{"compound": "SiHMe3 adsorbed on fluorinated β-Ga2O3(010), with 2.9 terminal F and 8.7 bridging F per nm²", "system": "coverage 0.73 per nm², reacted: split into SiC3H9 (on F) and H (on Ga), 1 Si-H bond opened", "method": "ωB97M-V//r2SCAN+rVV10", "remark": "not checked against measurements; the surface is metastable, as it has a lower form; other products may be lower", "reactive adsorption energy relative to the gas-phase molecule (negative = exothermic) [eV]": -2.04}